Simulation summary

NaBiHf2O6 in Imm2 (under uniaxial strain of -1% in the [001] direction) was studied in GW (G₀W₀@r2SCAN), where its computed band gap equals 4.25 eV.
ZrZnCu4 in F-43m was studied in OFR2, where its volume equals 13.4 Å³/atom.
WO2 in Fm-3m ((001)-plane biaxial strain: +1%) was studied in PBEsol, where its lowest optical phonon at the zone centre (negative if imaginary) equals -193.3 cm⁻¹.
Within PBEsol, CSi7 in Cm is found to have a computed band gap of 0.00 eV.